{"compound": "diffusion of C along the fcc Au Σ5 (210)[001] symmetric tilt GB", "method": "r²SCAN", "remark": "this method missed its lab check", "energy of substitutional C relative to the lowest-energy C configuration there [eV]": 0.03, "energy difference between interstitial C and the most stable state of C there [eV]": 0.00}
{"compound": "C diffusion along the Σ17 (410)[001] symmetric tilt grain boundary in fcc Cu", "method": "RPBE", "remark": "the same calculation in r2SCAN missed its lab check", "energy of substitutional C relative to the lowest-energy C configuration there [eV]": 0.78, "energy difference between interstitial C and the most stable state of C there [eV]": 0.00}
{"compound": "C diffusion along the coincidence interface of Ir(111) with two sheets of graphene", "system": "supercell with 13:16 surface unit cells, rotation angle 13.9°, in-plane strains in graphene of -0.5% and -0.5%", "method": "RPBE+D4", "remark": "the same calculation in r2SCAN missed its lab check; an idealized interface", "energy of substitutional C relative to the lowest-energy C configuration there [eV]": 2.63, "energy difference between interstitial C and the most stable state of C there [eV]": 0.00}
{"compound": "C diffusion along the fcc Rh Σ3[1-10](112) STGB", "method": "r²SCAN", "remark": "this method missed its lab check", "energy of substitutional C relative to the lowest-energy C configuration there [eV]": 1.10, "energy difference between interstitial C and the most stable state of C there [eV]": 0.00}